DFT results

Task: estimate the DFT (LDA) result for vacancy-compensated Sr-doped Pca2₁ HfO$_{2}$, Sr on 3.12% of cation sites and vacancies on 1.56% of O sites (+3% biaxially strained (111) film, disorder represented by a single Hf$_{31}$SrO$_{63}$ SQS, concerted polarization flip, polar and spacer layers exchanging roles) (remark: not checked against measurements).
Answer: ΔE(reversed − initial), same dopant site occupancy 8.8 meV per formula unit and P$_{sp}$ (half the switching charge along c) 44.9 μC cm⁻²

Q: What does DFT-PBEsol give for Hf$_{0.5}$Zr$_{0.5}$O$_{2}$ (Pca2₁) doped with Ce at 6.25% of the cation sublattice (-1% biaxially strained (111) film, disorder represented by a single Hf$_{15}$Zr$_{15}$Ce$_{2}$O$_{64}$ SQS, concerted polarization flip, polar and spacer layers exchanging roles) (remark: not checked against measurements)?
A: The ΔE(reversed − initial), same dopant site occupancy is -0.6 meV per formula unit and the P$_{sp}$ (half the switching charge along c) is 53.0 μC cm⁻².